With DFT-r2SCAN, we obtain for Ga5InAs6 (space group P31m) (uniaxial [11-20] strain of +1.5%) (remark: without LO-TO splitting) a highest Γ-point phonon frequency of 266 cm^-1. With DFT-r2SCAN, we obtain for MAX-phase InZr2N (uniaxial [0001] strain of +1.5%) (remark: without LO-TO splitting) a highest Γ-point phonon frequency of 505 cm^-1.